Simulation summary

r²SCAN+rVV10 gives CsBiO3 (P6_3/mmc, hexagonal) a net magnetization of 0.00 Bohr magnetons per atom.

HSEsol gives Sm4Cd2PdPtO12 (P-1) (remark: 4f moments left out) a net magnetization of 0.00 Bohr magnetons per atom.